Calculated properties

CaThV2O8 in I-4m2 by Boltzmann equation in r²SCAN+U -> relative contribution of phonon coherences to the lattice thermal conductivity at 300 K (BTE, r2SCAN+U) 4.71 %, lattice thermal conductivity anisotropy κ_max/κ_min at 300 K (r2SCAN+U, BTE) 1.24, κ_lat along the lowest-conductivity axis (T = 300 K, BTE, r²SCAN+U) 5.72 W/(m K), mode-averaged phonon linewidth normalized by frequency at 300 K in r2SCAN with a Hubbard U correction 2.3 %, r2SCAN+U direction-averaged lattice thermal conductivity κL at 300 K 6.18 W/(m K)
La7Mo7O30 in P-1 by Boltzmann equation in r²SCAN+U -> relative contribution of phonon coherences to the lattice thermal conductivity at 300 K (BTE, r2SCAN+U) 29.51 %, mean phonon Γ/ω at 300 K (r2SCAN+U BTE) 3.02 %
CaCrTiP3O12 in R3c by Boltzmann equation in r²SCAN+U -> relative contribution of phonon coherences to the lattice thermal conductivity at 300 K (BTE, r2SCAN+U) 39.47 %, mean phonon Γ/ω at 300 K (r2SCAN+U BTE) 3.62 %
V2O9P2 in Pbcn by Boltzmann equation in r²SCAN+U -> relative contribution of phonon coherences to the lattice thermal conductivity at 300 K (BTE, r2SCAN+U) 8.29 %, mean phonon Γ/ω at 300 K (r2SCAN+U BTE) 1.68 %
Fe2O5P in C2/c by Boltzmann equation in r²SCAN+U -> relative contribution of phonon coherences to the lattice thermal conductivity at 300 K (BTE, r2SCAN+U) 15.75 %, mode-averaged phonon linewidth normalized by frequency at 300 K in r2SCAN with a Hubbard U correction 3.0 %
Pt2TiO6 (platinum titanium oxide) in Pnma by Boltzmann equation in r²SCAN+U -> relative contribution of phonon coherences to the lattice thermal conductivity at 300 K (BTE, r2SCAN+U) 1.10 %, lattice thermal conductivity anisotropy κ_max/κ_min at 300 K (r2SCAN+U, BTE) 2.49, κ_lat along the lowest-conductivity axis (T = 300 K, BTE, r²SCAN+U) 15.44 W/(m K), mean phonon Γ/ω at 300 K (r2SCAN+U BTE) 0.74 %, average lattice thermal conductivity at 300 K from the Boltzmann transport equation with r2SCAN+U 24.10 W/(m K)
Ta2V4O9 (tantalum vanadium oxide) in P-1 by Boltzmann equation in r²SCAN+U -> relative contribution of phonon coherences to the lattice thermal conductivity at 300 K (BTE, r2SCAN+U) 1.75 %, mean phonon Γ/ω at 300 K (r2SCAN+U BTE) 1.11 %
HfVO3 (hafnium vanadium oxide) in Pnma by Boltzmann equation in r²SCAN+U -> relative contribution of phonon coherences to the lattice thermal conductivity at 300 K (BTE, r2SCAN+U) 8.00 %, mean phonon Γ/ω at 300 K (r2SCAN+U BTE) 3.10 %